Simulation summary

H-decorated O vacancy near the interface of amorphous Al2O3 on amorphous InGaZnO4, 1.6 Å deep in a-InGaZnO4, measured from interface 2 | DFT-HSE06 (remark: one site in one model) | net spin moment, q = +1: 0.00 μB | shortest bond length of the H atom, to Zn, charge state +1: 1.637 Å | IAO partial charge on H (charge state +1): -0.47 e